Calculations on the reaction GeH3SiH3(g) + H* → GeH3* + SiH4(g) (exchange with a surface group; the molecule's Ge atom gives one of its own H atoms to the leaving group, and takes the surface's) at a surface Si atom on H-covered Si(111) (1.15 nm² cell) with r2SCAN+rVV10 yield a change in the cell's outward dipole (after the step, with any gaseous product gone, from the surface before the step) of -0.01 e Å.
Calculations on the reaction GaCl3(g) → GaCl2* + Cl* (dissociative adsorption; GaCl2 goes to the In adatom and Cl to the N rest atom) at an adatom and the nearest rest atom (bare In and bare N) on clean InN(000-1)-2×2 with In adatoms (1.30 nm² cell) with transition-state theory on HSE06-D3(BJ)//r2SCAN+rVV10 (remark: r2SCAN+rVV10 missed its lab check on barriers; a higher saddle may lie on the way; a spin crossing wasn't calculated) yield a log10 of the rate constant of crossing the barrier in s⁻¹ (from the adsorbed state, 400 °C) of -17.6, a log10 of the rate constant of crossing the barrier in s⁻¹ (from the adsorbed state, 550 °C) of -11.8 and a log10 of the rate constant of crossing the barrier in s⁻¹ (from the adsorbed state, 700 °C) of -7.8.
With r2SCAN+rVV10, we obtain for the ligand transfer F* + Hhfac → hfac* + HF, which hands hfac to the added Hf atom (originally bonded to 6 F) on (100) HfF₄ with one additional HfF₄ unit (in-plane supercell area: 1.52 nm2) (remark: not checked against measurements) an energy of the most strongly bound state found (relative to the separated reactants) of -1.57 eV.
With DFT-HSE06, we obtain for V_Ga near the HfO₂/(0001)-oriented GaN interface (GaN (0001) Ga-face against HfO₂, interface 1, 6.1 Å into GaN, site bonded to 4 N) (remark: one site in one model; a broken-symmetry spin state) a net spin moment (charge state +1) of 0.00 μB, a shortest distance across the vacancy, N-N (charge state +1) of 3.58 Å and a largest Hirshfeld spin of one atom, on N (charge state +1) of 0.76 μB.
Calculations on Sc incorporated on the Si sublattice next to Al incorporated on the Si sublattice (Sc_{Si}–Al_{Si}) in 4H-silicon carbide (4H polytype, charge -1, spin 1/2, on the hexagonal site of Si and the quasi-cubic site of Si, about Cs symmetry, nucleus: Sc with 4 C at 2.09 to 2.17 Å, part of the defect, 2.14 Å from the atom with the most spin) with r2SCAN on HSE06 geometries yield a net spin on the atom (in its Voronoi cell) of 0.106 electrons.
With DD-r2SCAN, we obtain for interstitial Fe (Feᵢ) in baddeleyite-type hafnia (spin magnetic moments of 3 and 4 μB in charge states +3 and +2, respectively) a mass-weighted displacement ΔQ between the charge states (+3/+2) of 2.13 amu^½ Å and a largest displacement of an atom between the charge states (+3/+2) of 0.14 Å.
Calculations on the reaction CH3CH(CH3)OH* → CH3C(CH3)OH* + H* on Ru(0001) precovered with 0.6 cymene per nm² (1.59 nm² cell, cymene: p-cymene) with harmonic transition-state theory on optB88-vdW//rev-vdW-DF2 (remark: the same calculation in rev-vdW-DF2 missed its lab check on clean surfaces' barriers; may be too fast, as any rise to the separated fragments isn't counted) yield a log10 of the forward rate constant in s⁻¹ (200 °C) of 3.8, a log10 of the forward rate constant in s⁻¹ (300 °C) of 5.3 and a log10 of the forward rate constant in s⁻¹ (400 °C) of 6.4.
Calculations on a Ga atom (bonded to 4 O; 3.44 Å from the defect) at interstitial H (charge -1; as H on metal; nearest metals Ga at 1.6 Å, Ga at 2.4 Å, Zn at 3.0 Å, Zn at 3.2 Å and Zn at 3.3 Å) in amorphous Ga-Zn-O with Ga:Zn = 1:2 with LAK on r2SCAN geometries (remark: such values missed their lab check; a learned potential made the glass; usually not the lowest form at this charge; includes a lasting rearrangement of the glass) yield a quadrupole coupling C_Q of ⁷¹Ga of 27.6 MHz.